compound; system; functional; remark; substitutional incorporation energy (Sb source: gaseous SbH3 minus 3/2 H2, Ti sink: crystalline Ti) [eV]
substitutional Sb at the Ti site 4.7 Å below the Si-terminated C54-TiSi2(111) surface; indices refer to a cell with a < b < c; r2SCAN+rVV10 on rescaled rev-vdW-DF2 geometries; "the same calculation in rev-vdW-DF2 missed its lab check on pure metals; the clean surface is partly reconstructed"; 4.07